formula  space group  case  theory  remark  result  experiment
ordered Cd0.25Hg0.25Zn0.5S  Cm  -  PET-MAD-S 1.6 (machine-learned potential)  without LO-TO splitting  top zone-centre optical mode 326 cm⁻¹  -
NaBiZr2O6  P4/mmm  -  DFT-PBE  -  atomic volume 14.2 Å3/atom  -
InSe  -  ultrathin sheet, biaxial in-plane strain ε = +1.2%  vdW-DF-C09  -  conduction-band effective mass 0.18 m_e  -
HfGeSi2O8  I-4m2  (001)-plane biaxial strain: -0.8%  DFT-PBE  -  atomic volume 10.3 Å3/atom  -
AlN  -  +2% strain applied along the [0001] axis  DFT-PBE  -  lattice parameter a 3.117 Å; unit-cell parameter c 5.117 Å; density ρ 3.161 g/cm^3; average nearest-neighbour interatomic distance 1.906 Å; minimum first-shell distance around Al 1.906 Å; largest Al–ligand distance in the first coordination shell 1.932 Å  unstrained AlN (2H, P63mc): density = 3.26 g/cm³; unstrained AlN (wurtzite, P63mc): a = 3.11, c = 4.98 Å (300 K)
ordered NbWSe2.5Te1.5  P3m1  +1% equibiaxial strain in (0001), other strain components zero  rev-vdW-DF2  -  average nearest-neighbour interatomic distance 2.634 Å; minimum first-shell distance around W 2.571 Å; largest W–ligand distance in the first coordination shell 2.744 Å  -
Al3PAs2  I-4m2  -  LAK  -  lowest zone-center optical phonon frequency (negative if imaginary) 114.9 cm⁻¹  -
ordered Ge1.5Si1.5N4  P-6  -1.5% strain applied along the [1-100] axis  DFT-PBEsol  -  atomic volume 11.4 Å3/atom  -
FeCoC2O6  R-3  (0001)-plane biaxial strain: -2.4%  PBE+U  -  total magnetic moment per atom 0.70 μB/atom  -
ordered InSe0.25S0.75  Pm  -  GW (G0W0@PBE)  -  calculated band gap 1.32 eV  -
α-cristobalite SiO2  -  at 2.5 GPa  DFT-PBEsol  -  conduction-band effective mass 0.49 m_e  SiO2 (amorphous): electron mass = 0.5 m_e (film, tunnelling effective mass, thermally grown thin oxide, Fowler-Nordheim tunnelling)
K6ZnSe4  P63mc  -  HSE06@PBE  -  calculated band gap 2.55 eV  -
Cd5S2Se3  C2/m  -  DFT-PBEsol  -  atomic volume 21.3 Å3/atom  -
TiTaSiGe  Pmmm  +1% biaxial strain in the (001) plane  DFT (r2SCAN)  -  near-Fermi-level density of states (DOS, window half-width ≈ 0.2 eV) 0.434 states/eV per atom; energy relative to the unstrained structure 1.846 meV per atom; average of the two in-plane principal stresses (tension taken as positive) 1.944 GPa  -
Ge3N4  I-43d  +2.4% strain along [110], no Poisson relaxation  HSE06@PBE  -  calculated direct band gap 2.978 eV  -
hexagonal close-packed Ir  -  -  GFN1-xTB (tight binding)  -  lowest zone-center optical phonon frequency (negative if imaginary) 67.06 cm⁻¹  -
In4P2BiSb  Cm  -  DFT-PBEsol  -  near-Fermi-level density of states (DOS, window half-width ≈ 0.2 eV) 0.091 states/eV per atom  -
ordered Ba0.5Sr0.5ZrO3  P4/mmm  -  rigid-ion Morse (force field)  -  atomic volume 14.6 Å3/atom  -
ZrGe  Fm-3m  -  SCAN  -  ΔH_f -0.86 eV atom⁻¹  -
Nb3W4Mo  Cmm2  -1% biaxial strain in the (001) plane  PET-OMat-S (machine-learned potential)  -  energy relative to the unstrained structure 3.987 meV per atom; average of the two in-plane principal stresses (tension taken as positive) -3.913 GPa  -
rock-salt LaSb  Fm-3m  +1.5% biaxial strain in the (001) plane, other dimensions held  DFT-PBE  -  energy relative to the unstrained structure 6.403 meV per atom; average of the two in-plane principal stresses (tension taken as positive) 1.919 GPa  -
YSc2InN4  R3m  -  DFT-PBEsol  -  conduction-band effective mass 0.40 m_e  -
Hf3SSe3Te2  -  ultrathin sheet  DFT-PBEsol  -  near-Fermi-level density of states (DOS, window half-width ≈ 0.2 eV) 0.215 states/eV per atom  -
ordered K0.5Na0.5Cl  P-3m1  (0001)-plane biaxial strain: +0.75%  DFT-PBEsol  -  conduction-band effective mass 0.42 m_e  -